Computed values

Formula, Space group, Theory, Result
CLaY, C2/m, r2SCAN+rVV10, ρ × λ (worst axis) 78.4 ×10⁻¹⁶ Ω m²; spin polarization of the current 16 %
AuBa8N2, C2/c, r2SCAN+rVV10, ρ × λ (worst axis) 258 ×10⁻¹⁶ Ω m²
PtSiZr4, P4/mcc, DFT-r2SCAN, ρ × λ (worst axis) 36.7 ×10⁻¹⁶ Ω m²
BaN, P-1, r2SCAN+rVV10, ρ × λ (worst axis) 201 ×10⁻¹⁶ Ω m²